Simulation summary

* B1 BeO: AFQMC on cohesion (with the RPA's size correction) cohesive energy by AFQMC 5.66 eV per atom, share of the cohesive energy that comes from correlation 28 %; vs experiment: BeO (P63mc): cohesive energy 6.09 eV per atom
* MgBe6C2N2 (R3m): AFQMC on cohesion (with the RPA's size correction) cohesive energy by AFQMC 4.86 eV per atom, share of the cohesive energy that comes from correlation 29 %